Computed values

According to r²SCAN, ZrHfN₂ (P-6m2) has a DOS within ~0.4 eV of EF of 0.245 states/eV per atom.

According to GGA-PBEsol, Sb substituting for Sn in In3SnBi (P-1) (1 in 6) has a DOS within ~0.4 eV of EF of 0.458 states/eV per atom.